InGaZnO4 in a low-density amorphous state at 5.24 g/cm³, H atom (neighbours In at 1.75 Å (which has 3 O); nearest O at 2.97 and 2.97 Å) at an O vacancy holding one H (charge 0; as H on metal; the missing O was bonded to 2 In and 2 Zn; nearest metals In at 2.1 Å, Zn at 2.4 Å, In at 2.4 Å, Zn at 2.6 Å and Ga at 4.1 Å) by LAK on r2SCAN geometries (remark: not checked against measurements; a learned potential made the glass; this form is never the stable one in HSE06) -> ¹H a_iso 14.1 MHz, ¹H HFCC (smallest-magnitude principal component) 8.1 MHz, ¹H hyperfine interaction along the principal axis of second-strongest coupling 8.8 MHz, ¹H HFCC (largest-magnitude principal component) 25.4 MHz